First-principles data

Compound; Case; Functional; Remark; Segregation energy, E_seg, with the solute at an interstitial site in bulk TiSi2 as reference (negative for attraction) [eV]
interstitial C at the coincidence interface of C54 TiSi2(001) with Si-terminated 3C-SiC(111); most stable interstitial site, one solute atom per 0.59 nm², matched at 3:7 surface cells, rotated by 10.7°, SiC strained by 1.6% and 1%, with a the shortest axis and c the longest; r2SCAN; "not checked against measurements; an idealized interface, with no sites tried inside the SiC"; -1.90
interstitial O at the (011) twin grain boundary in C54-phase TiSi2; most stable interstitial site, one solute atom per 1.13 nm², with a the shortest axis and c the longest; r2SCAN; not checked against measurements; -0.79